Calculated properties

Crystal; Symmetry; System; Functional; Electron affinity [eV]
low-temperature monoclinic BaBiO3; P21/c; (10-1) surface, ending in half a plane of O over O, from the bulk band edges; r2SCAN meta-GGA; 4.3
Cu10Hg3Zn2Sn5S20(0 0 1) surface; C2; top layer half a layer of Hg, then S, Cu, S, Sn, S, Cu, S, Hg, S, Cu, S, Sn and S, from the bulk band edges; HSE06 hybrid DFT; 4.7
Zn5TeSe4(11-20) surface; R3m; top layer Zn5TeSe4, then Zn5TeSe4, from the bulk band edges; r2SCAN meta-GGA; 4.1
C2H4LiO5P; P21/c; (001) surface, ending in H over H (out of HO), O (out of HO), H, C, half a plane of O, P, half a plane of O, C, H (out of HO), O (out of HO), LiO and H, from the bulk band edges; HSE06 hybrid DFT; 0.9